formula & space group & theory & average transport spin polarization P (phonon scattering only) [%] & maximum current spin polarization in any direction (electron–phonon scattering only) [%] & magnitude of the mean phonon-limited current spin polarization [%] & ρ$_{el}$-ph (T = 300 K, lowest-resistivity direction) [μΩ cm] \\
\hline
FePt2 & I4/mmm & DFT-PBEsol & 67 & 84 & 67 & 3.85 \\